- shorted capacitor with tetragonal (P42/nmc) HfO2(100) meeting the terminal N plane of TiN(111) at both interfaces, 8 cation planes thick, clamped to the polar phase's lattice, pseudocubic indices, fourfold axis in the plane along the polar phase's long axis, rock-salt TiN strained to fit the film, abrupt single-domain model, planes counted from an interface, mean of both sides: r2SCAN+rVV10 (remark: not checked against measurements; an electrode reconstructed) cation ⟨q_Bader⟩ in cation layer 1 2.56 e, cation ⟨q_Bader⟩ in cation layer 2 2.63 e, cation ⟨q_Bader⟩ in cation layer 3 2.67 e, cation ⟨q_Bader⟩ in cation layer 4 2.66 e